Calculated properties

formula	system	method	remark	IIR per cell (in-plane, x + y) [km/mol]
Q³ α-cristobalite SiO₂(101) surface (4.9 SiOH nm⁻²)	band of the Si-O stretch of O bonded to Hf and Si (mixed with the Hf-O stretch of O bonded to Hf and Si; one mode per cell) at the reacting site after the step O-H* + HfBr4 → O-HfBr3* + HBr, cell area 1.6 nm²	DFT (PBEsol)	not checked against measurements; the product may have lower forms; rough, from few k-points	250